[DFT-PBEsol] CoTi (space group Pm-3m): volume = 13 Å³/atom
[SevenNet-l3i5 (machine-learned potential)] SnGeSi14 (space group P-4m2): volume = 21 Å³/atom